Computed values

compound	system	functional	remark	shortest bond from adsorbate Cu to surface Al [Å]	shortest bond from adsorbate Cu to surface Cu [Å]
atomic Cu adsorbed on Al-terminated θ-CuAl2(001) precovered with 9.6 Cl per nm²	1.46 nm² cell	rev-vdW-DF2	the surface itself rearranges; the layer rearranges into a lower form than its reference; an adsorbed atom has sunk below the surface; an adsorbed state may be short-lived; may include a further rebuilding of the surface	2.44	2.53